First-principles data

compound & space group & case & functional & remark & result & experiment \\
\hline
GaHg2AgSe2S2 & #42 & - & PET-OMAD-S (machine-learned potential) & - & formation energy -0.32 eV/atom & - \\
IrTiAs & #216 & with the lattice vectors of TiCoAs & GGA-PBEsol & - & computed band gap 0.93 eV & - \\
rutile GeO2 & P42/mnm & - & PBEsol on HSE06 bands with spin–orbit coupling & - & electron mobility at 300 K (mean over directions) 426.3 cm²/(V s); electron mobility at 300 K (in the basal plane) 376.3 cm²/(V s); electron mobility at 300 K (along c) 526.3 cm²/(V s) & - \\
ordered Ga0.6Al0.4P0.8Sb0.2 & #160 & - & GGA-PBEsol & - & formation energy -0.37 eV/atom & - \\
GaTlSrP2 & #12 & - & r²SCAN & - & mean distance from Ga to its 4 nearest neighbours 2.490 Å; mean distance from Tl to its 4 nearest neighbours 2.722 Å & - \\
Ta2NbAsSb2 & Amm2 & - & HSE12s & - & bulk modulus 158 GPa & - \\
Nb3W2Mo & P2/m & - & HISS & - & density of states within about 0.2 eV of the Fermi level 0.622 states/eV per atom & - \\
NiV5 & #10 & ε_biax = +1.5% in the (001) plane, all other strains zero & PET-OMat-S (machine-learned potential) & - & energy relative to the unstrained cell 6.962 meV/atom; mean in-plane stress, positive in tension 5.590 GPa & - \\
Rh5IrW2 & #38 & - & GGA-PBEsol & - & volume 13.9 Å³/atom & - \\
rock salt lead monoselenide & #225 & -3.6% [111] uniaxial strain, lateral dimensions fixed & PET-OMAD-S (machine-learned potential) & without LO-TO splitting & highest zone-center phonon 71 cm-1 & unstrained PbSe (NaCl type, Fm-3m): zone-centre TO phonon 44 cm⁻¹ (77 K) \\
ZrHf3CN3 & #221 & +1.6% (110) biaxial strain & r²SCAN & - & density 11.58 g/cm³; mean distance to the nearest neighbour 2.293 Å; shortest distance from Hf to its first shell of neighbours 2.293 Å; longest distance from Hf to its first shell of neighbours 2.321 Å; strain normal to the (110) plane -0.884 % & - \\
Zr2VS6 & #162 & - & rVV10 & - & magnetic moment 0.11 μB/atom & - \\
MoTa2 & #123 & - & SCAN & - & volume 16.8 Å³/atom & - \\
scheelite lutetium vanadate & - & -0.5% (110) biaxial strain & PET-MAD-S 1.6 (machine-learned potential) & - & energy relative to the unstrained cell 0.388 meV/atom; mean in-plane stress, positive in tension -1.122 GPa & - \\
SnBrI & #12 & with the lattice vectors of PbBrI & r²SCAN+rVV10 & - & lowest optical phonon at the zone centre (negative if imaginary) 15.41 cm⁻¹ & - \\
spinel magnesium orthogermanate & - & +3% uniaxial strain parallel to [001] & GW (G0W0 from HSE06) & - & computed smallest direct gap 6.546 eV & Mg2GeO4 (spinel, Fd-3m): optical gap 5.1 eV (film, spectroscopic ellipsometry) \\
ordered ZrNbAl0.5Ga0.5 & #63 & - & r²SCAN & - & formation energy -0.43 eV/atom & - \\
Lu2N & #166 & with the lattice vectors of Sc2N & HSE & - & lowest optical phonon at the zone centre (negative if imaginary) 122.7 cm⁻¹ & - \\
ordered Ba0.5Sr1.5AuO2I & #8 & - & GGA-PBEsol & - & transverse speed of sound in a polycrystal 1.648 km/s; elastic Debye temperature 188.5 K; hole mass (harmonic mean over directions) 4.919 m_e & - \\
nickel thioindate (NiIn2S4) & #12 & - & optB86b-vdW & - & magnetic moment 0.00 μB/atom & - \\
Pb3SnS3Se & #8 & - & HSE & - & computed band gap 0.34 eV & - \\
ordered MgSe0.5Te0.5 & #166 & -0.8% (0001) biaxial strain & r²SCAN & - & strain normal to the (0001) plane 0.439 % & - \\
wurtzite beryllium monoxide & - & -1% uniaxial strain parallel to [1-100] & r²SCAN & - & energy relative to the unstrained cell 0.906 meV/atom; uniaxial stress, positive in tension -4.245 GPa & - \\
HfZr3H8 & I4/mmm & - & PET-OMAD-S (machine-learned potential) & - & volume 8.8 Å³/atom & - \\
Mg3Ge2CN6 & #12 & - & GGA-PBEsol & - & hole mass (harmonic mean over directions) 0.957 m_e; highest zone-centre vibration of the computed cell 1997 cm⁻¹ & - \\
boron monoselenide (BSe) & #166 & - & PBEsol on HSE06 bands with spin–orbit coupling & - & electron mobility at 300 K (mean over directions) 468.8 cm²/(V s); electron mobility at 300 K (in the basal plane) 511.0 cm²/(V s); electron mobility at 300 K (along c) 384.5 cm²/(V s); hole mobility at 300 K (mean over directions) 314.7 cm²/(V s); hole mobility at 300 K (in the basal plane) 188.9 cm²/(V s) & - \\
tetragonal perovskite barium lead oxide & - & +2% (100) biaxial strain & r²SCAN & - & lowest optical phonon at the zone centre (negative if imaginary) -47.11 cm⁻¹ & - \\
Fe3N2 & I4/mmm & +1.5% uniaxial strain along [100] & r²SCAN & not the ground state; doubtful: the cells may be in different spin or electronic states, so their differences needn't come from the stated change & lattice constant c 11.62 Å; density 6.569 g/cm³; mean distance to the nearest neighbour 1.934 Å; shortest distance from Fe to its first shell of neighbours 1.848 Å; longest distance from Fe to its first shell of neighbours 2.089 Å; mean transverse strain -0.474 % & - \\
OsScLa & #129 & - & HSE & - & volume 23.3 Å³/atom & - \\
HfTeH2 & #166 & - & optB88-vdW & doubtful: the gap is so narrow that the bands may be inverted & electron effective mass 0.44 m_e & - \\
ordered YSBr0.5I0.5 & #25 & - & rVV10 & doubtful & hole mass (harmonic mean over directions) 1.033 m_e & - \\
BiLaO2Se & #107 & - & HSE & - & computed band gap 2.23 eV & - \\